{"formula": "RaBa2Cl6", "sg": "P-6", "xc": "r2SCAN0", "formation energy [eV per atom]": -2.99}
{"formula": "ThPtGe", "sg": "F-43m", "xc": "r²SCAN", "formation energy [eV per atom]": -1.08}
{"formula": "tetragonal WOI3", "sg": "P4_2/mnm", "xc": "r2SCAN+U+rVV10", "formation energy [eV per atom]": -0.70}
{"formula": "Ag2ReCl6", "sg": "R-3", "xc": "HSE06+D3", "formation energy [eV per atom]": -0.74}
{"formula": "trigonal SrGdAu2Ge2", "sg": "P-3m1", "xc": "r²SCAN", "formation energy [eV per atom]": -0.81}
{"formula": "zinc-blende BAs", "xc": "r²SCAN", "formation energy [eV per atom]": -0.10}
{"formula": "tetragonal LiCaFeF6", "sg": "P4_2/m", "xc": "r²SCAN", "formation energy [eV per atom]": -3.27}
{"formula": "tetragonal Pa3Ge7Si2", "sg": "P4/mmm", "xc": "r²SCAN", "formation energy [eV per atom]": -0.38}
{"formula": "beta-MoCl3", "xc": "r2SCAN+rVV10", "formation energy [eV per atom]": -1.26, "experimental value": "MoCl3 (monoclinic): formation enthalpy -393 kJ/mol (298 K)"}
{"formula": "monoclinic Mg2NiH4", "sg": "C2/c", "xc": "r2SCAN+rVV10", "formation energy [eV per atom]": -0.30}
{"formula": "orthorhombic NiIrPS3", "sg": "Pmn2_1", "xc": "r2SCAN+rVV10", "formation energy [eV per atom]": -0.63}
{"formula": "monoclinic MnOCl", "sg": "P2_1/m", "xc": "r2SCAN+U", "formation energy [eV per atom]": -1.68}